Relaxed structures from a DFT study of one Ne atom in amorphous Ga2O3

They can include metastable forms, forms that only their symmetry keeps from distorting, and reference structures, such as a clean host or a free molecule. Many lattices were held, and may come from another functional. Learned potentials proposed many of the starting structures, and made any amorphous part.

A cell of the film with one added Ne (42 Ga, 1 Ne and 63 O atoms), relaxed in r2SCAN+rVV10:
106
Lattice="10.5724 -0.0735 -0.2664 -0.0715 10.5993 0.0797 -0.2648 0.0757 10.5738" pbc="T T T"
Ga 8.1 7.129 0.142
O 10.109 0.182 0.234
O 2.072 5.582 0.179
O 9.657 6.081 0.198
O 6.819 2.886 0.521
O 8.346 8.85 0.532
Ne 1.571 3.116 0.555
O 4.297 7.024 0.617
O 5.038 9.658 0.56
O 9.433 2.575 0.966
Ga 3.368 1.462 1.13
Ga 6.265 4.555 1.054
O 6.814 6.398 1.188
Ga 0.815 6.512 1.244
O 2.275 0.003 1.371
Ga 7.781 1.607 1.469
O 0.762 8.332 1.59
Ga 9.524 9.323 1.945
O 4.721 4.28 2.013
O 4.954 1.177 2.085
Ga 9.61 3.984 2.1
O 0.621 4.939 2.346
Ga 4.917 9.967 2.343
Ga 4.281 6.98 2.411
O 2.868 2.562 2.517
O 7.877 4.587 2.473
O 8.574 0.345 2.558
Ga 2.47 4.293 2.731
O 2.745 6.125 2.879
O 8.974 7.663 2.924
O 3.708 8.705 2.926
Ga 7.491 6.468 2.957
Ga 1.875 9.327 2.97
Ga 4.997 2.786 3.221
O 6.963 2.17 3.328
O 0.176 10.091 3.457
O 5.743 6.935 3.588
O 6.27 9.68 3.558
Ga 10.107 1.006 3.798
O 9.57 3.099 3.825
Ga 7.274 0.518 4.225
Ga 7.674 3.785 4.296
O 1.246 7.862 4.322
O 5.786 4.221 4.396
Ga 9.949 7.045 4.427
O 2.341 4.209 4.633
O 8.176 5.868 4.631
Ga 2.04 6.154 4.685
Ga 5.799 8.358 4.746
O 1.065 1.889 4.759
O 2.456 10.19 4.763
O 4.484 1.988 4.859
O 8.895 0.424 5.109
Ga 2.804 1.348 5.168
Ga 0.561 3.688 5.2
O 0.319 5.599 5.205
Ga 4.828 4.95 5.743
O 3.567 6.29 5.722
Ga 1.156 9.238 5.719
O 6.358 0.466 5.91
O 9.952 8.24 5.859
O 7.287 8.337 5.93
O 7.562 3.028 6.025
O 4.743 8.812 6.15
Ga 5.833 2.203 6.329
Ga 7.755 6.559 6.312
Ga 9.103 9.761 6.529
O 6.015 6.031 6.783
O 0.053 3.099 6.943
O 0.331 10.501 6.942
Ga 3.688 7.608 7.005
O 1.982 8.241 7.049
O 2.713 1.706 7.084
O 4.803 3.662 7.052
O 8.936 5.383 7.079
Ga 6.164 9.633 7.187
Ga 8.866 3.428 7.332
Ga 0.92 1.519 7.555
O 7.894 9.819 7.945
O 5.651 1.746 8.293
Ga 3.763 2.69 8.34
O 8.715 1.849 8.534
Ga 6.23 5.433 8.506
O 0.377 6.465 8.649
Ga 0.944 8.199 8.566
O 7.515 4.111 8.692
O 3.986 7.019 8.695
O 5.067 9.581 8.679
O 2.812 4.252 8.825
Ga 9.205 5.693 8.907
O 7.532 6.784 8.943
Ga 1.153 4.864 9.133
O 10.201 9.13 9.075
O 10.148 3.947 9.174
Ga 7.07 2.441 9.343
O 0.928 1.379 9.41
O 2.188 9.015 9.725
Ga 8.536 10.062 9.667
Ga 5.278 0.438 9.767
Ga 9.962 2.076 9.925
O 5.207 4.861 9.894
Ga 3.972 8.522 9.943
O 3.795 1.67 9.988
Ga 3.564 5.692 10.025
O 7.117 0.691 10.33
Ga 0.882 10.177 10.524

A cell of the film (42 Ga and 63 O atoms), relaxed in r2SCAN+rVV10:
105
Lattice="10.5724 -0.0735 -0.2664 -0.0715 10.5993 0.0797 -0.2648 0.0757 10.5738" pbc="T T T"
Ga 8.016 7.124 0.112
Ga 1.133 9.95 0.069
O 9.598 6.101 0.172
O 10.14 0.164 0.301
O 2.152 5.595 0.328
O 8.344 8.833 0.516
O 6.772 2.83 0.559
O 4.399 7.104 0.576
O 4.982 9.82 0.62
Ga 3.038 1.616 0.915
O 9.405 2.606 0.993
Ga 6.183 4.492 1.081
O 1.874 2.974 1.192
O 6.808 6.318 1.215
Ga 0.726 6.588 1.201
Ga 7.828 1.601 1.493
O 0.738 8.398 1.543
O 2.208 10.582 1.487
O 4.566 4.111 2.006
Ga 9.49 9.313 1.963
Ga 9.633 4.026 2.1
Ga 2.453 4.367 2.249
O 4.32 1.392 2.316
O 0.498 5.187 2.426
Ga 4.315 7.112 2.373
Ga 4.653 10.204 2.368
O 7.862 4.536 2.51
O 8.571 0.324 2.599
O 2.824 6.168 2.77
O 8.997 7.635 2.934
O 3.669 8.758 2.946
Ga 7.515 6.436 2.973
Ga 1.843 9.315 3.014
O 6.905 2.12 3.321
Ga 5.046 2.814 3.349
O 6.087 9.832 3.527
O 0.157 10.044 3.513
O 5.772 6.998 3.564
Ga 10.129 0.984 3.833
O 9.604 3.059 3.811
Ga 7.272 0.491 4.243
O 2.341 4.084 4.188
Ga 7.736 3.759 4.315
O 1.273 7.799 4.302
O 5.853 4.266 4.369
Ga 10.024 6.962 4.418
Ga 2.1 6.021 4.5
O 8.25 5.842 4.64
O 1.142 1.834 4.717
Ga 5.788 8.44 4.702
O 2.476 10.142 4.835
O 4.484 2.063 4.991
O 8.896 0.421 5.134
Ga 0.648 3.629 5.117
O 0.442 5.524 5.249
Ga 2.844 1.279 5.278
O 3.528 6.141 5.706
Ga 1.154 9.172 5.739
Ga 4.903 4.93 5.752
O 6.352 0.424 5.934
O 9.962 8.197 5.851
O 7.301 8.354 5.881
O 7.607 3.007 6.048
O 4.759 8.739 6.178
Ga 7.804 6.572 6.307
Ga 5.902 2.164 6.429
Ga 9.129 9.738 6.534
O 6.066 6.02 6.765
O 0.099 3.029 6.91
Ga 3.664 7.508 6.949
O 0.353 10.48 6.965
O 2.731 1.723 7.146
O 4.899 3.696 7.13
O 8.983 5.375 7.091
O 1.979 8.183 7.063
Ga 6.191 9.575 7.208
Ga 8.957 3.377 7.361
Ga 0.938 1.481 7.651
O 7.924 9.794 7.953
O 5.783 1.754 8.329
Ga 3.783 2.755 8.373
Ga 6.257 5.35 8.477
O 8.875 1.818 8.645
Ga 0.966 8.156 8.591
O 7.595 4.084 8.722
O 4.027 7.064 8.667
O 5.136 9.614 8.735
O 2.847 4.335 8.82
O 0.439 6.422 8.808
Ga 9.219 5.676 8.913
O 7.501 6.759 8.914
O 10.221 9.107 9.094
O 10.193 3.918 9.251
Ga 7.214 2.411 9.403
Ga 1.203 4.799 9.357
O 1.055 1.358 9.505
Ga 8.58 10.101 9.676
Ga 5.32 0.51 9.79
O 2.207 8.974 9.752
O 5.218 4.862 9.904
Ga 4.019 8.609 9.934
O 3.856 1.731 9.966
Ga 3.613 5.781 9.981
Ga 10.183 2.113 10.105
O 7.171 0.684 10.373

A cell of the film with one added Ne (42 Ga, 1 Ne and 63 O atoms), relaxed in r2SCAN+rVV10:
106
Lattice="10.8841 0.0371 -0.0836 0.0385 10.5013 -0.0126 -0.0799 -0.0118 10.5327" pbc="T T T"
O 5.486 2.443 0.026
O 3.313 4.273 0.084
O 9.577 5.054 0.051
O 6.477 5.362 0.249
O 1.926 6.897 0.158
Ga 5.751 0.458 0.304
O 8.66 9.354 0.261
Ga 6.01 7.248 0.777
O 2.181 2.004 0.958
Ga 6.174 3.78 1.165
O 5.707 9.264 1.153
O 0.664 10.364 1.201
Ga 10.371 8.963 1.275
Ga 3.163 7.308 1.444
Ga 8.656 1.7 1.479
O 7.16 0.731 1.644
O 7.956 3.433 1.572
O 0.696 4.846 1.625
Ga 2.477 4.114 1.74
Ga 9.724 4.235 1.768
O 7.641 7.437 1.796
Ga 2.415 0.411 1.937
Ga 7.497 9.38 2.035
O 2.97 9.051 2.127
O 10.227 2.423 2.225
O 4.771 3.933 2.354
O 4.213 0.753 2.547
O 4.929 7.197 2.489
O 0.644 7.901 2.556
O 2.793 5.833 2.652
O 9.259 9.512 2.755
Ga 4.716 9.307 2.877
O 9.646 5.592 3.086
Ga 0.671 6.131 3.075
Ga 8.023 6.505 3.322
O 2.572 3.204 3.387
Ga 4.731 5.581 3.393
Ga 4.308 2.386 3.456
O 1.53 0.432 3.626
O 6.686 5.231 3.591
O 6.372 9.369 3.678
Ga 0.319 1.853 3.842
Ga 1.636 9.027 3.835
O 6.199 2.322 4.016
O 3.311 8.76 4.628
Ga 9.615 9.657 4.551
O 0.493 3.506 4.669
O 10.026 0.95 4.8
Ga 7.009 3.815 4.774
Ga 2.241 4.344 4.924
O 1.275 6.018 4.856
O 8.035 7.455 4.902
O 8.674 3.176 5.122
O 4.123 4.976 5.068
O 0.226 8.65 5.083
O 4.043 1.887 5.275
Ga 5.747 1.161 5.423
Ga 6.814 8.834 5.443
Ga 10.073 4.209 5.68
O 8.201 10.064 5.651
Ga 8.674 1.393 6.047
O 9.697 5.965 6.081
Ga 0.305 7.06 6.096
O 5.478 10.005 6.069
O 6.707 4.852 6.341
Ga 3.754 9.389 6.262
O 6.921 1.893 6.611
Ga 7.842 6.386 6.581
O 2.386 3.766 6.676
Ga 4.872 4.761 6.8
O 6.357 7.583 6.825
Ne 0.676 1.152 6.852
Ga 3.337 2.163 6.983
O 2.953 0.338 7.088
O 10.438 3.612 7.364
O 1.054 7.734 7.573
O 4.868 3.093 7.738
O 9.189 1.215 7.815
O 3.839 8.67 8.019
O 4.35 5.912 8.124
O 9.224 9.075 8.247
Ga 1.242 3.607 8.264
Ga 6.409 2.258 8.388
O 8.37 6.295 8.428
Ga 5.272 7.56 8.389
O 2.494 2.249 8.696
Ga 9.514 2.757 8.77
Ga 0.15 8.707 8.753
Ga 2.937 10.154 8.805
O 1.333 5.308 8.898
O 7.768 3.4 8.976
Ga 8.481 0.078 9.184
O 6.669 0.564 9.191
O 1.115 10.225 9.207
Ga 8.465 7.882 9.5
Ga 3.064 5.859 9.556
O 6.607 7.861 9.623
Ga 7.86 5.083 9.706
O 0.229 2.879 9.768
O 3.865 0.424 10.165
Ga 3.514 2.404 10.216
O 10.334 7.665 10.2
O 9.348 1.314 10.346
Ga 0.3 5.873 10.379
O 4.254 7.108 10.446
Ga 0.496 1.2 10.478

A cell of the film with one added Ne (42 Ga, 1 Ne and 63 O atoms), relaxed in r2SCAN+rVV10:
106
Lattice="10.8841 0.0371 -0.0836 0.0385 10.5013 -0.0126 -0.0799 -0.0118 10.5327" pbc="T T T"
O 5.493 2.449 -0.024
O 9.579 5.051 0.049
O 3.321 4.256 0.093
O 1.927 6.857 0.167
Ga 5.729 0.441 0.312
O 6.493 5.379 0.272
O 8.659 9.357 0.279
Ga 6.006 7.271 0.791
O 2.171 2.008 0.942
Ga 6.182 3.773 1.142
O 5.691 9.259 1.18
O 0.67 10.353 1.175
Ga 10.352 8.978 1.277
Ga 3.166 7.286 1.446
Ga 8.648 1.677 1.514
O 7.957 3.42 1.569
O 0.687 4.824 1.63
O 7.128 0.737 1.653
Ga 2.461 4.084 1.74
Ga 9.718 4.218 1.769
O 7.646 7.473 1.825
Ga 2.416 0.404 1.901
O 2.952 9.034 2.102
Ga 7.479 9.402 2.084
O 10.204 2.401 2.277
O 4.796 3.902 2.347
O 4.217 0.751 2.506
O 4.924 7.178 2.494
O 0.611 7.896 2.542
O 2.797 5.803 2.658
O 9.268 9.628 2.769
Ga 4.683 9.309 2.917
O 9.628 5.588 3.079
Ga 0.641 6.124 3.061
Ga 8.023 6.521 3.338
O 2.59 3.174 3.385
Ga 4.745 5.546 3.378
Ga 4.328 2.359 3.458
O 1.53 0.426 3.586
O 6.699 5.236 3.594
O 6.35 9.371 3.707
Ga 1.648 9.031 3.797
Ga 0.341 1.848 3.872
O 6.215 2.325 4.035
O 0.499 3.532 4.627
O 3.372 8.882 4.567
Ga 9.675 9.719 4.569
Ga 7.04 3.82 4.763
O 1.244 6.008 4.833
Ga 2.247 4.344 4.895
O 8.046 7.476 4.921
O 10.218 0.947 5.007
O 8.698 3.141 5.087
O 4.158 4.899 5.051
O 0.25 8.636 5.055
O 4.061 1.82 5.268
Ga 5.808 1.2 5.471
Ga 6.829 8.864 5.466
O 8.207 10.129 5.596
Ga 10.082 4.197 5.657
Ga 8.739 1.411 6.103
O 9.678 5.94 6.076
Ga 0.27 7.052 6.078
O 5.513 10.054 6.136
Ga 3.77 9.491 6.234
O 6.728 4.844 6.336
Ne 3.096 6.921 6.267
O 2.372 3.756 6.65
Ga 7.833 6.392 6.584
O 6.98 1.918 6.667
Ga 4.899 4.733 6.804
O 6.345 7.593 6.823
Ga 3.297 2.143 6.939
O 2.763 0.341 7.016
O 10.439 3.557 7.331
O 0.973 7.708 7.582
O 4.853 3.052 7.702
O 9.254 1.19 7.86
O 3.855 8.744 7.997
Ga 1.232 3.588 8.243
O 4.42 5.871 8.171
O 9.173 9.077 8.243
Ga 6.387 2.256 8.434
O 8.359 6.301 8.429
Ga 5.256 7.583 8.393
O 2.487 2.233 8.674
Ga 0.102 8.725 8.738
Ga 9.51 2.761 8.783
Ga 2.882 10.196 8.766
O 1.348 5.288 8.884
O 7.766 3.403 8.987
Ga 8.475 0.083 9.212
O 6.665 0.55 9.207
O 1.068 10.243 9.183
Ga 8.447 7.886 9.507
Ga 3.078 5.83 9.567
O 6.594 7.877 9.633
Ga 7.858 5.089 9.709
O 0.226 2.89 9.769
O 3.848 0.427 10.134
Ga 3.506 2.399 10.198
O 10.324 7.666 10.189
O 9.339 1.324 10.377
Ga 0.294 5.873 10.354
O 4.25 7.113 10.442
Ga 0.474 1.201 10.468

A cell of the film with one added Ne (42 Ga, 1 Ne and 63 O atoms), relaxed in r2SCAN+rVV10:
106
Lattice="10.8841 0.0371 -0.0836 0.0385 10.5013 -0.0126 -0.0799 -0.0118 10.5327" pbc="T T T"
O 3.307 4.263 0.064
O 9.569 5.061 0.096
O 1.937 6.851 0.17
Ga 5.735 0.417 0.298
O 6.481 5.348 0.285
O 8.668 9.343 0.274
Ga 6.016 7.24 0.802
O 2.182 2.009 0.932
Ga 6.19 3.733 1.146
O 5.688 9.245 1.181
O 0.676 10.354 1.167
Ga 10.351 8.982 1.27
Ga 3.191 7.274 1.429
Ga 8.663 1.653 1.52
O 7.127 0.727 1.646
O 7.959 3.394 1.582
O 0.684 4.825 1.643
Ga 2.449 4.056 1.723
Ga 9.712 4.214 1.8
O 7.657 7.466 1.839
Ga 2.41 0.396 1.892
O 2.959 9.022 2.091
Ga 7.475 9.39 2.092
O 10.214 2.403 2.277
O 4.767 3.841 2.314
O 4.208 0.743 2.511
O 4.92 7.129 2.452
O 0.598 7.894 2.543
O 2.806 5.77 2.643
O 9.271 9.668 2.758
Ga 4.679 9.328 2.912
O 9.63 5.585 3.113
Ga 0.65 6.123 3.077
Ga 4.725 5.483 3.326
O 2.545 3.142 3.382
Ga 8.01 6.509 3.352
Ga 4.296 2.343 3.479
O 1.516 0.432 3.571
O 6.679 5.212 3.565
O 6.344 9.332 3.709
Ga 1.62 9.037 3.787
Ga 0.381 1.894 3.866
O 6.187 2.333 4.063
O 0.476 3.602 4.611
O 3.313 8.906 4.567
Ga 9.696 9.784 4.553
Ga 7.007 3.837 4.786
O 1.327 6.072 4.842
Ga 2.241 4.353 4.895
O 8.01 7.451 4.933
O 10.233 1.007 5.005
O 4.149 4.794 5.014
O 8.675 3.183 5.112
O 0.23 8.661 5.055
Ne 4.867 7.148 5.231
O 4.028 1.794 5.279
Ga 5.786 1.208 5.499
Ga 6.868 8.889 5.493
O 8.214 10.176 5.564
Ga 10.069 4.232 5.672
Ga 8.738 1.45 6.102
O 9.722 5.984 6.101
Ga 0.326 7.083 6.086
O 5.491 10.042 6.107
Ga 3.737 9.492 6.226
O 6.692 4.905 6.335
Ga 7.863 6.419 6.627
O 6.967 1.929 6.683
O 2.344 3.753 6.65
Ga 4.86 4.715 6.793
Ga 3.263 2.137 6.945
O 2.746 0.335 7.033
O 6.522 7.72 6.98
O 10.422 3.547 7.329
O 1.07 7.757 7.564
O 4.834 3.049 7.708
O 9.249 1.184 7.856
O 3.863 8.73 7.976
O 4.339 5.933 8.065
Ga 1.212 3.6 8.248
O 9.204 9.061 8.239
Ga 5.27 7.591 8.422
Ga 6.375 2.254 8.455
O 8.416 6.261 8.458
O 2.461 2.239 8.677
Ga 0.132 8.709 8.737
Ga 9.499 2.75 8.788
Ga 2.889 10.164 8.769
O 1.312 5.304 8.881
O 7.761 3.398 9
Ga 8.484 0.064 9.204
O 6.67 0.529 9.199
O 1.077 10.239 9.188
Ga 3.059 5.846 9.53
Ga 8.472 7.868 9.502
Ga 7.862 5.08 9.738
O 6.626 7.826 9.67
O 0.211 2.898 9.778
O 3.853 0.423 10.123
Ga 3.51 2.404 10.179
O 10.347 7.663 10.186
O 9.344 1.307 10.375
Ga 0.29 5.865 10.383
O 4.265 7.112 10.387
Ga 0.481 1.2 10.454
O 5.421 2.425 10.479

A cell of the film with one added Ne (42 Ga, 1 Ne and 63 O atoms), relaxed in r2SCAN+rVV10:
106
Lattice="10.8841 0.0371 -0.0836 0.0385 10.5013 -0.0126 -0.0799 -0.0118 10.5327" pbc="T T T"
O 5.531 2.445 -0.041
O 4.301 7.053 -0.018
O 3.33 4.198 0.113
O 9.634 5.116 0.106
O 8.675 9.337 0.248
Ga 5.738 0.419 0.273
O 6.523 5.365 0.28
O 1.931 6.535 0.378
Ga 6.008 7.251 0.776
O 2.178 1.975 0.943
Ga 6.223 3.748 1.142
O 0.734 10.303 1.097
O 5.693 9.24 1.153
Ga 10.384 8.969 1.252
Ga 8.674 1.645 1.533
O 8.008 3.405 1.539
O 7.137 0.721 1.61
Ga 3.192 7.179 1.552
Ga 2.452 4.061 1.774
Ga 9.754 4.188 1.81
O 0.689 4.713 1.837
O 7.664 7.468 1.811
Ga 2.422 0.37 1.908
O 2.955 8.967 2.147
Ga 7.49 9.393 2.058
O 10.221 2.349 2.305
O 4.858 3.863 2.361
O 4.226 0.702 2.505
O 4.974 7.165 2.523
O 0.59 7.86 2.543
O 9.292 9.677 2.722
O 2.896 5.707 2.754
Ga 4.704 9.258 2.904
O 9.589 5.561 3.134
Ga 0.565 6.097 3.116
Ga 8.008 6.527 3.341
Ga 4.386 2.323 3.435
O 2.634 3.116 3.412
Ga 4.79 5.519 3.404
O 1.53 0.385 3.575
O 6.719 5.22 3.62
O 6.375 9.358 3.681
Ga 1.664 8.984 3.808
Ga 0.416 1.87 3.889
O 6.31 2.291 4.006
Ga 9.702 9.775 4.524
O 0.537 3.579 4.617
O 3.366 8.77 4.604
Ga 7.064 3.803 4.793
Ga 2.3 4.388 4.873
O 1.299 6.067 4.853
O 8.073 7.483 4.92
O 10.268 0.978 5.021
O 0.235 8.651 5.042
O 8.739 3.169 5.109
O 4.176 4.97 5.099
O 4.176 1.884 5.26
Ga 5.887 1.176 5.447
Ga 6.865 8.87 5.447
O 8.21 10.188 5.53
Ga 10.124 4.232 5.658
Ga 8.774 1.446 6.097
O 9.732 5.973 6.113
Ga 0.327 7.09 6.098
O 5.526 10.041 6.094
Ga 3.777 9.466 6.219
O 6.762 4.865 6.354
O 2.382 3.762 6.631
Ga 7.876 6.404 6.591
O 6.999 1.951 6.668
Ga 4.928 4.797 6.82
O 6.392 7.614 6.825
O 2.777 0.398 6.883
Ga 3.358 2.196 6.889
O 10.473 3.562 7.323
O 1.031 7.813 7.572
O 4.875 3.12 7.725
O 9.265 1.207 7.857
O 3.853 8.829 7.99
O 4.367 5.959 8.132
Ga 1.269 3.595 8.226
O 9.126 9.104 8.188
Ga 5.245 7.646 8.342
Ga 6.404 2.295 8.439
O 8.407 6.303 8.453
O 2.532 2.21 8.649
Ga 0.074 8.868 8.633
Ga 2.833 10.402 8.658
Ga 9.545 2.772 8.772
O 1.383 5.33 8.812
O 7.809 3.421 8.998
O 0.98 10.442 9.024
Ga 8.478 0.109 9.203
O 6.673 0.559 9.176
Ga 8.445 7.907 9.473
Ga 3.105 5.776 9.605
O 6.575 7.858 9.611
Ga 7.912 5.096 9.747
O 0.252 2.94 9.774
O 3.861 0.442 10.09
O 10.415 7.746 10.096
Ga 3.531 2.38 10.209
Ga 0.274 5.927 10.236
Ne 2.348 8.729 10.175
O 9.368 1.322 10.382
Ga 0.482 1.233 10.472

A cell of the film with one added Ne (42 Ga, 1 Ne and 63 O atoms), relaxed in r2SCAN+rVV10:
106
Lattice="10.8841 0.0371 -0.0836 0.0385 10.5013 -0.0126 -0.0799 -0.0118 10.5327" pbc="T T T"
O 5.446 2.503 0.115
O 3.269 4.277 0.112
O 9.573 5.073 0.087
O 6.47 5.362 0.238
O 1.913 6.899 0.213
O 8.659 9.365 0.265
Ga 5.762 0.559 0.36
Ga 6.006 7.23 0.747
O 2.183 1.961 0.99
O 5.739 9.292 1.058
Ga 6.184 3.822 1.217
O 0.687 10.342 1.23
Ga 10.394 8.951 1.289
Ga 8.653 1.695 1.543
Ga 3.163 7.322 1.484
O 7.962 3.44 1.597
O 7.157 0.738 1.73
O 0.688 4.836 1.664
O 7.671 7.41 1.743
Ga 2.479 4.144 1.785
Ga 9.731 4.223 1.801
Ga 2.386 0.39 2.018
Ga 7.543 9.364 1.964
O 3.028 9.058 2.21
O 10.195 2.403 2.34
O 4.771 3.968 2.393
O 4.945 7.17 2.44
O 4.222 0.783 2.553
O 0.648 7.889 2.57
O 2.777 5.853 2.697
Ga 4.806 9.386 2.727
O 9.274 9.543 2.751
O 9.638 5.582 3.114
Ga 0.663 6.124 3.114
Ga 8.024 6.514 3.307
O 2.574 3.205 3.403
Ga 4.72 5.609 3.425
Ga 4.315 2.417 3.482
O 6.693 5.24 3.615
O 6.415 9.234 3.552
O 1.508 0.381 3.698
Ga 1.508 8.98 3.936
Ga 0.266 1.772 3.951
O 6.193 2.317 4.055
Ga 9.486 9.603 4.583
O 0.504 3.417 4.747
Ga 7.013 3.812 4.784
O 2.971 8.425 4.847
O 1.201 5.934 4.897
O 8.034 7.465 4.897
O 10.076 0.84 4.992
Ga 2.231 4.315 4.955
O 4.109 4.979 5.079
O 0.045 8.542 5.09
O 8.651 3.11 5.185
O 4.037 1.955 5.313
Ga 6.692 8.768 5.349
Ga 5.708 1.149 5.452
O 8.025 10.09 5.583
Ga 10.065 4.161 5.705
O 5.231 9.93 5.687
Ga 8.646 1.345 6.119
O 9.645 5.909 6.093
Ga 0.265 7.008 6.134
Ga 3.564 9.345 6.247
O 6.683 4.802 6.368
Ga 7.801 6.364 6.57
O 6.87 1.773 6.701
O 2.412 3.802 6.727
O 6.248 7.501 6.736
Ga 4.827 4.747 6.811
O 2.783 0.349 7.039
Ga 3.296 2.154 7.003
O 10.467 3.579 7.384
O 1.033 7.734 7.58
Ne 6.587 9.713 7.741
O 4.841 3.093 7.787
O 9.23 1.219 7.866
O 3.862 8.754 8.024
O 4.297 5.907 8.13
Ga 1.248 3.619 8.301
O 9.217 9.114 8.267
Ga 6.41 2.333 8.432
O 8.372 6.318 8.416
Ga 5.218 7.54 8.37
O 2.471 2.233 8.722
Ga 9.537 2.775 8.808
Ga 0.144 8.727 8.752
Ga 2.915 10.219 8.795
O 1.31 5.33 8.923
O 7.802 3.453 8.957
O 1.1 10.242 9.231
Ga 8.537 0.123 9.263
O 6.8 0.782 9.397
Ga 8.454 7.898 9.489
Ga 3.038 5.87 9.587
O 6.592 7.828 9.584
Ga 7.874 5.117 9.716
O 0.241 2.909 9.821
O 3.918 0.474 10.105
Ga 3.496 2.413 10.248
O 10.326 7.681 10.209
O 9.403 1.334 10.43
Ga 0.288 5.885 10.413
O 4.231 7.131 10.434
Ga 0.523 1.21 10.518
